TiCl4/F-covered GaN(0001), 3 F per 4 top Ga, coverage 0.95 per nm², intact | r2SCAN+rVV10 (remark: not checked against measurements; partly dissociated, with a bond stretched by over 18%; the slab has an unscreened polarization field; a bond of the surface opens) | adsorption energy (negative if bound): -2.43 eV
the gas-phase reaction Pb(OiPr)4 → Pb(OH)(OiPr)3 + propene | ωB97M-V//PBE0-D3(BJ) (remark: not checked against measurements) | reaction enthalpy at 298 K: 69.3 kJ/mol | Gibbs energy of reaction at 298 K and 1 bar: 7 kJ/mol | Gibbs energy of reaction at 500 K and 1 bar: -38 kJ/mol | Gibbs energy of reaction at 700 K and 1 bar: -83 kJ/mol
pristine Ru(0001), Al atom (in CH3Al; bonded to C, and to 3 Ru of the surface) of reacted AlMe2Cl (split into CH3Al (on Ru), CH3 (on Ru) and Cl (on Ru)), coverage 0.99 per nm² | PBEsol ΔSCF on r2SCAN+rVV10 geometries (remark: its lab check passed, but had no case like this; its calibration, in a metal, may not carry over; other products may be lower) | core-level Al 2p3/2 binding energy (from the Fermi level, calibrated to one measured line): 72.28 eV
Ta_2/4H-SiC(0001) with each topmost Si atom capped by one H, lowest form found, including any reaction with the surface | HSE06+D3(BJ)//r2SCAN+rVV10 (remark: the same calculation in r2SCAN+rVV10 missed its lab check; it reacts with the surface, and a lower structure may well be missing) | binding energy per atom against isolated adatoms (positive if bound): 1.06 eV | binding energy per atom against free atoms (positive if bound): 5.00 eV